Calculated properties

With r²SCAN+rVV10, we obtain for a surface O atom (bonded to 2 Zr, and to Hf of the adsorbate; 0.7 Å below the adsorbate-free surface's top heavy atom) beside the adsorbed product of the step O-H* + HfCl4 → O-HfCl3* + HCl on hydroxylated m-ZrO2(001) slab with 7.5 bridge-bonded OH per nm² of surface (adsorption density 0.93 nm⁻²) (remark: the product may have lower forms) a min. O-Zr bond distance of 2.10 angstrom, a longest O–Zr bond length of 2.18 angstrom and a substrate–adsorbate bond distance d(O–Hf) of 2.09 angstrom.